| formula | space group | case | method | remark | result |
|---|---|---|---|---|---|
| FrLiZnPo₂ | I4̄m2 | (100) surface plane, 4.6 Å thick layer | PBEsol | - | electron affinity 3.19 eV |
| Cs2RbScF6 | - | (110) film, about 13 Å thick (on the ordered crystal's own axes), with Br for the outermost F | HISS+SOC | - | calculated smallest direct gap 3.673 eV |
| Co₆Ga₅Ge | Cmmm | neutral Ga vacancy (site 1 of 3), 36-atom simulation cell | LDA | - | density of states within about 0.4 eV of the Fermi level 0.660 states/eV per atom |
| Zr₂TiIr₂In₃ | Amm2 | (010) surface plane, 6.4 Å thick layer | PBEsol | - | work function 4.15 eV |
| Zn5S4Te | I-4 | (100) surface, 4.3 Å film | HSE06 | - | surface energy 0.68 J/m2 |
| KNa2 | P63/mmc | (10-10) surface, 6.3 Å film | r2SCAN | - | work function 2.48 eV |
| MgSnSb | P1 | neutral Mg-on-Sn antisite (site 2 of 2), 24-atom cell | PBEsol | - | mean outward shift of the defect site's first shell of neighbours -0.040 Å; largest shift of a host atom 0.202 Å |
| NbCo₄Al₅ | P4/mmm | - | optB86b-vdW | - | density of states within about 0.2 eV of the Fermi level 0.533 states/eV per atom |
| TaNb₅Co₇ | R3m | Sn-on-Nb substitution (site 5 of 5), dopant: Sn, 20% | BLYP | - | density of states within about 0.4 eV of the Fermi level 1.407 states/eV per atom; spin polarisation near the Fermi level -15.64 %; net spin moment of the cell 3.532 μB; largest spin moment on one atom 0.888 μB |
| TiTa₂Nb₆ | C2/m | (001) surface plane, 15.1 Å thick layer | r2SCAN | - | mean distance to the nearest neighbour 2.740 Å; distance between the film's outermost nuclei 13.93 Å; shortest distance between two atoms 2.585 Å |
| Pd8Ag | - | (100) film, about 8 Å thick ({110} on the underlying cubic axes), with Pt for the outermost Pd | LDA | - | work function 5.42 eV |
| YTaO₄ | I4₁md | (110) surface plane, 7.3 Å thick layer | sX-LDA | doubtful: it includes the strain energy of another functional's geometry | surface energy 1.16 J/m2 |
| MgNi₂H₃ | Cmce | (110) surface plane, 6.0 Å thick layer | PBEsol | - | density of states within about 0.2 eV of the Fermi level 0.293 states/eV per atom |
| LaPd₅Ag₂ | I4/mmm | - | MACE-MPA-0 (machine-learned potential) | - | bulk modulus 101 GPa |
| SbAt₃ | R3̄ | nanosheet, 3 monolayers | optB88-vdW | - | electron effective mass 0.26 m_e |
| NbRhAs₂ | Pnma | (100) surface plane, 8.5 Å thick layer | r2SCAN+SOC | - | density of states within about 0.2 eV of the Fermi level 0.616 states/eV per atom |